DFT results

compound & symmetry & system & functional & result \\
\hline
Al2PAs & R3m & +2.25% biaxial strain in the (0001) plane & PET-OMat-S+D3(BJ) (machine-learned potential) & energy relative to the unstrained cell 11.52 meV/atom; mean in-plane stress, positive in tension 3.699 GPa \\
Sn$_{2}$Si$_{3}$C$_{3}$ & Pm, monoclinic & +1% (100) biaxial strain, out-of-plane dimension fixed & PET-MAD-S 1.6 (machine-learned potential) & energy relative to the unstrained cell 1.431 meV/atom \\
Rb$_{2}$K$_{3}$AgO$_{2}$Te & Pmm2, orthorhombic & (100) biaxial strain, ε = +2% & DFT (PBEsol) & energy relative to the unstrained cell 3.811 meV/atom; mean in-plane stress, positive in tension 0.943 GPa \\
Si$_{2}$CGe & I$\bar{4}$2d, tetragonal & (001) biaxial strain, ε = -2.25% & PET-OMat-S (machine-learned potential) & energy relative to the unstrained cell 11.57 meV/atom; mean in-plane stress, positive in tension -5.561 GPa \\
KGeO$_{6}$I & P312, trigonal & -1.2% [1$\bar{1}$00] uniaxial strain & optB88-vdW & energy relative to the unstrained cell 0.840 meV/atom; uniaxial stress, positive in tension -1.443 GPa \\
AgNCO & P2$_{1}$/m, monoclinic & (001) biaxial strain, ε = +2% & r²SCAN+D3(BJ) & energy relative to the unstrained cell 0.991 meV/atom; mean in-plane stress, positive in tension 0.538 GPa \\
Na$_{3}$TeF & Pm$\bar{3}$m, cubic & +1.2% [111] uniaxial strain & r2SCAN meta-GGA & energy relative to the unstrained cell 0.506 meV/atom; uniaxial stress, positive in tension 0.661 GPa \\
orthorhombic SrCuO$_{2}$ & - & -3% (010) biaxial strain, out-of-plane dimension fixed & WC & energy relative to the unstrained cell 19.20 meV/atom; mean in-plane stress, positive in tension -7.946 GPa \\